We ran HSE06+D3 on C2H8ClNOGe in P-1 (at 4.5 GPa) and found that its calculated band gap is 5.44 eV.
When Ga7As6Sb in R3m (in the Ga7P6Sb lattice) is calculated with hybrid DFT (HSE06), the calculated band gap is 1.02 eV.
When Nb3Se2 in I4/mmm is calculated with rev-vdW-DF2, the calculated band gap is 0.00 eV.
We ran DFT (r2SCAN) on Pb6CdS7 in I4/mmm and found that its calculated band gap is 1.00 eV.
When Hf2SSeTe2 in Pmm2 (at 1 GPa) is calculated with DFT (r2SCAN), the calculated band gap is 0.00 eV.
When ZnCdMnNbO6 in P1 (spins ferromagnetic) is calculated with DFT (r2SCAN), the calculated band gap is 0.92 eV.
We ran HSE06+D3(BJ) on VSn4Te10 in P-3m1 and found that its calculated band gap is 0.00 eV.
When Sc3Hf3MnTeSe in P-6 (ferromagnetic) is calculated with DFT (r2SCAN), the calculated band gap is 0.00 eV.
We ran hybrid DFT (HSE06) on CoNi2AuIn2 in P-4m2 (remark: not the ground state) and found that its calculated band gap is 0.00 eV.
We ran HISS on Cu9Hg2Ge in P4/mmm and found that its calculated band gap is 0.00 eV.
When Mg3Zn3Se5Te in P3m1 is calculated with hybrid DFT (HSE06), the calculated band gap is 1.69 eV.
When InGa3Al4N2P6 in Cm (under +2.4% shear between [100] and [010]) is calculated with hybrid DFT (HSE06), the calculated band gap is 0.00 eV.
When NaGdSe2 in R-3m is calculated with LDA (VWN), the calculated band gap is 1.18 eV.
When Ca4Bi2O in I4/mmm (+4.5% (100) biaxial strain) is calculated with SOGGA11-X, the calculated band gap is 2.54 eV.
We ran r2SCAN0 on Al5P2Sb3 in Imm2 and found that its calculated band gap is 1.82 eV.
When Mg4Co8Al3Si in Pm-3m is calculated with DFT (r2SCAN), the calculated band gap is 0.00 eV.
In experiments on ZrSeS (P-3m1), the band gap is 1.46 eV (single crystal, n-type, approximate). When ZrSeS in P-4m2 (under uniaxial strain of +1% in the [100] direction, other dimensions fixed) is calculated with DFT-PBEsol, the calculated band gap is 0.00 eV.
When SrNiPdSi in R3m is calculated with DFT (r2SCAN), the calculated band gap is 0.00 eV.
When Mn2FePtNi2 in P4mm is calculated with PBEsol+DMFT, the calculated band gap is 0.00 eV.
When WTeO6 in R-3 is calculated with evGW0@r2SCAN, the calculated band gap is 3.79 eV.
We ran hybrid DFT (HSE06) on Hf2FeGe in Cmcm and found that its calculated band gap is 0.00 eV.
We ran hybrid DFT (HSE06) on HfZrSbP in P-6m2 and found that its calculated band gap is 0.00 eV.
When Pd8InSn2 in C2/m (on the lattice of Au8InSn2) is calculated with hybrid DFT (HSE06), the calculated band gap is 0.00 eV.
When TaCo8 in I4/mmm (ferromagnetic) is calculated with optPBE-vdW, the calculated band gap is 0.00 eV.